With r2SCAN ΔSCF on r2SCAN+rVV10 geometries, we obtain for a surface Zn atom (bonded to 4 O, and to Cl of the adsorbate; 1.0 Å below the adsorbate-free surface's top heavy atom) beside the adsorbed product of the step O-H* + MoO2Cl2 → O-MoO2Cl* + HCl on hydroxylated wz-ZnO(0001) (5.6 μ-OH nm⁻²) (at a coverage of 0.92/nm²) (remark: its lab check passed, but had no case like this; the slab has an unscreened polarization field; the slab's own field lowers the top's lines by roughly 0.2 eV against the substrate's; its calibration, in a metal, may not carry over; the product may have lower forms) a Zn 2p3/2 core-level binding energy (CLBE, from the surface's pre-adsorption vacuum level, aligned to one measured peak) of 1024.45 eV. With HSE06 ΔSCF on r2SCAN+rVV10 geometries, we obtain for a surface Zn atom (bonded to 3 O, and to Cl of the adsorbate; 1.7 Å below the adsorbate-free surface's top heavy atom) beside intact adsorbed ZrCl4 on bare amorphous InGaZnO4 (coverage 0.86 per nm²) (remark: its lab check passed, but had no case like this; one small patch, and a learned potential made the glass; its calibration, in a metal, may not carry over) a Zn 2p3/2 core-level binding energy (CLBE, from the surface's pre-adsorption vacuum level, aligned to one measured peak) of 1027.88 eV.